Simulation summary

| crystal | space group | case | theory | calculated band gap [eV] |
|---|---|---|---|---|
| D022 Ni3Ta | I4/mmm | -1.2% (001) biaxial strain | PBEsol | 0.00 |